Simulation summary

[r2SCAN meta-GGA] AlGa₂Ni₅ in Cmmm: average Ni Bader charge = -0.52 e, average Ga Bader charge = 0.33 e, average Al Bader charge = 1.94 e
[r2SCAN meta-GGA] Sn₂NiY in Immm: average Y Bader charge = 1.63 e, average Ni Bader charge = -0.73 e, average Sn Bader charge = -0.45 e
[r2SCAN meta-GGA] Ni₄MnY₂Ge₃ in P-4m2: average Y Bader charge = 1.75 e, average Mn Bader charge = 0.45 e, average Ni Bader charge = -0.61 e, average Ge Bader charge = -0.50 e
[r²SCAN+rVV10] C₁₆H₁₄CdN₂O₆ in C2/c: average N Bader charge = -1.34 e, average H Bader charge = 0.25 e, average Cd Bader charge = 1.37 e, average C Bader charge = 0.34 e, average O Bader charge = -1.26 e
[r²SCAN+rVV10] ZnLi₂SiTe₄ in I-4: average Li Bader charge = 0.87 e, average Zn Bader charge = 0.59 e, average Si Bader charge = 0.97 e, average Te Bader charge = -0.83 e
[r²SCAN+U] Pt₃MnO₆ in Cmmm: average Mn Bader charge = 1.58 e, average Pt Bader charge = 1.39 e, average O Bader charge = -0.96 e
[r2SCAN meta-GGA] SrPt4Ga6 in P-6m2: average Sr Bader charge = 1.42 e, average Pt Bader charge = -1.24 e, average Ga Bader charge = 0.59 e
[r²SCAN+rVV10] Co2PtTe6 in P-31m: average Co Bader charge = 0.12 e, average Pt Bader charge = -0.48 e, average Te Bader charge = 0.04 e